{"compound": "RbAlBr6", "space_group": "P1", "method": "DFT-r2SCAN", "crystal density [g cm⁻³]": 3.120, "mean nearest-neighbour (NN) spacing [Å]": 2.491, "unit-cell parameter a [Å]": 6.395, "b-axis lattice constant [Å]": 6.843, "c [Å]": 7.439, "mean Al-site bond distance (CN = 4) [Å]": 2.314}